Calculated properties

Calculations on Sn2H2Cl4 (space group No. 14) (under 1.5 GPa) with rVV10 yield an electron effective mass m* of 1.12 m_0. Calculations on MgZn5S4Se2 (space group No. 156) (under 2 GPa) with r2SCAN meta-GGA yield an electron effective mass m* of 0.19 m_0. With SCAN, we obtain for GaSiP (space group R3m) an electron effective mass m* of 0.34 m_0. With vdW-DF2, we obtain for Zn5S3Se2 (space group R3m) (-2.25% uniaxial strain along [0001], other dimensions held) an electron effective mass m* of 0.12 m_0. With mBJ, we obtain for Cu2InGaS4 (space group No. 121) (under 6 GPa) an electron effective mass m* of 0.24 m_0. With GLLB-SC, we obtain for SnSeO (space group No. 144) an electron effective mass m* of 0.32 m_0. Calculations on Cs3AsS4 (space group No. 217) with r2SCAN+D3(BJ)-ATM (remark: doubtful) yield an electron effective mass m* of 1.01 m_0. With rev-vdW-DF2, we obtain for Hf2SnSSe5 (space group P3m1) (-1% biaxial strain in the (0001) plane) (remark: doubtful: the gap is so narrow that the bands may be inverted) an electron effective mass m* of 0.39 m_0. Calculations on C2H2Cl4 (space group No. 14) with EV93 (remark: doubtful) yield an electron effective mass m* of 4.57 m_0. Calculations on CsScH2P2O8 (space group No. 14) (+3% uniaxial deformation along [100]) with HSEsol+SOC yield an electron effective mass m* of 0.98 m_0. Calculations on C16H22N2O4S (space group No. 1) (under 2 GPa) with HSE06+D3(BJ) yield an electron effective mass m* of 0.94 m_0. Calculations on Mg4SnO5 (space group No. 79) with SOGGA yield an electron effective mass m* of 0.72 m_0.